First-principles data

scalar-relativistic r2SCAN predicts that an isolated neutral Ca–Cr atom pair (unrestricted formalism, lowest electronic state obtained) has a total spin squared ⟨S²⟩ at an interatomic distance of 0.2 Å of 0.00, a total spin squared ⟨S²⟩ at an interatomic distance of 0.25 Å of 0.00, a total spin squared ⟨S²⟩ at an interatomic distance of 0.3 Å of 0.00, a total spin squared ⟨S²⟩ at an interatomic distance of 0.35 Å of 0.00, a total spin squared ⟨S²⟩ at an interatomic distance of 0.4 Å of 0.00 and a total spin squared ⟨S²⟩ at an interatomic distance of 0.45 Å of 0.00. scalar-relativistic r2SCAN gives an isolated neutral N–I atom pair (unrestricted formalism, lowest electronic state obtained) a total spin squared ⟨S²⟩ at an interatomic distance of 1.8 Å of 2.02 and a total spin squared ⟨S²⟩ at an interatomic distance of 2 Å of 2.02. scalar-relativistic r2SCAN predicts that an isolated neutral B–Hf atom pair (unrestricted formalism, lowest electronic state obtained) has a total spin squared ⟨S²⟩ at an interatomic distance of 1.6 Å of 0.79 and a total spin squared ⟨S²⟩ at an interatomic distance of 1.8 Å of 3.77. scalar-relativistic r2SCAN gives an isolated neutral Si–P atom pair (unrestricted formalism, lowest electronic state obtained) a total spin squared ⟨S²⟩ at an interatomic distance of 0.9 Å of 0.76, a total spin squared ⟨S²⟩ at an interatomic distance of 1 Å of 0.76, a total spin squared ⟨S²⟩ at an interatomic distance of 1.1 Å of 0.76, a total spin squared ⟨S²⟩ at an interatomic distance of 1.2 Å of 0.76, a total spin squared ⟨S²⟩ at an interatomic distance of 1.3 Å of 0.76 and a total spin squared ⟨S²⟩ at an interatomic distance of 1.4 Å of 0.76.